Simulation summary

Formula, Case, Functional, dNN(Si–Ga) [Å], Radial force constant of the shortest Si–Ga pair [eV/Å²], Interatomic distance r_Si–Ga (2nd nearest Ga) [Å], k_stretch(Si–Ga) for the 2nd closest Ga atom to Si [eV/Å²], d(Si–Ga) for the 3rd nearest Ga atom [Å], Si–Ga bond-stretching force constant k (3rd closest Ga atom) [eV/Å²]
wurtzite gallium nitride, "Si_{N}, uncharged, spin magnetic moment 1 μB", DFT-r2SCAN, 2.21, 13.3, 2.22, 11.5, 2.23, 10.2